First-principles data

Formula; Space group; System; Theory; Result
BaCuF4; No. 36; +2% uniaxial strain along [100], other dimensions held; PBE; density of electronic states g(E) within roughly 0.4 eV on either side of the Fermi level 0.333 states/eV per atom
In3Cu5O4; No. 12; -; PBE; density of electronic states g(E) within roughly 0.4 eV on either side of the Fermi level 0.242 states/eV per atom
V6As5P; No. 189; at 3 GPa; PBEsol; density of electronic states g(E) within roughly 0.4 eV on either side of the Fermi level 0.667 states/eV per atom
Be4HfTi3Si4; No. 10; +1.5% shear strain between [010] and [001]; PBEsol; "density of electronic states g(E) within roughly 0.4 eV on either side of the Fermi level 0.275 states/eV per atom; energy relative to the unstrained structure 1.194 meV/atom; shearing stress (τ) 1.995 GPa"
Sb (elemental antimony); No. 123; -; PBE; density of electronic states g(E) within roughly 0.4 eV on either side of the Fermi level 0.510 states/eV per atom
Nb2MnCo3; No. 194; -; WC; "density of electronic states g(E) within roughly 0.4 eV on either side of the Fermi level 1.298 states/eV per atom; spin polarisation in the vicinity of the Fermi level 4.94 %; largest local magnetic moment (spin contribution) 0.964 Bohr magnetons"
Li2Ni3SbO8; No. 166; +4.5% biaxial strain in the (0001) plane; PBEsol; "density of electronic states g(E) within roughly 0.4 eV on either side of the Fermi level 0.412 states/eV per atom; spin polarisation in the vicinity of the Fermi level 86.57 %; largest local magnetic moment (spin contribution) 0.737 Bohr magnetons; energy relative to the unstrained structure 25.90 meV/atom; average in-plane stress (tensile positive) 9.070 GPa"
Ta5V3N8; No. 42; -; LDA; density of electronic states g(E) within roughly 0.4 eV on either side of the Fermi level 0.134 states/eV per atom
TaNbMoP3; Amm2; +2% uniaxial strain along [100], other dimensions held; r2SCAN; "density of electronic states g(E) within roughly 0.4 eV on either side of the Fermi level 0.358 states/eV per atom; energy relative to the unstrained structure 8.019 meV/atom; uniaxial tensile stress (negative in compression) 8.305 GPa"
ZrTi6PtSi8; Pm; at 2.5 GPa; r2SCAN; density of electronic states g(E) within roughly 0.4 eV on either side of the Fermi level 0.472 states/eV per atom
Zr4S3Se5; No. 156; on the lattice of Pt4S3Se5; r2SCAN; density of electronic states g(E) within roughly 0.4 eV on either side of the Fermi level 0.104 states/eV per atom
VAsF; Cmmm; -; r2SCAN; "density of electronic states g(E) within roughly 0.4 eV on either side of the Fermi level 0.348 states/eV per atom; spin polarisation in the vicinity of the Fermi level 16.03 %; largest local magnetic moment (spin contribution) 1.863 Bohr magnetons"